Computed values

Crystal	Symmetry	Theory	Result
monoclinic Ag2NiPdO4	P2/m	r2SCAN+U	shear modulus 37.6 GPa; Young's modulus 104 GPa; Poisson ratio 0.38; density 7.41 g/cm³; hydrostatic bulk modulus 140 GPa; universal anisotropy index 5.0
K2NiF4-type Rb2ZnF4	-	r²SCAN	bulk modulus 46 GPa
monoclinic Rb2SmYSe4	P2/m	r2SCAN+rVV10	electron mass (along b) 0.47 m_e; electron mass (along a) 0.50 m_e; electron mass (normal to the ab plane) 0.71 m_e
monoclinic IrPt5	C2/m	r²SCAN	reflectance (450 nm) 74 %; reflectance (550 nm) 77 %; reflectance (633 nm) 79 %; reflectance (650 nm) 79 %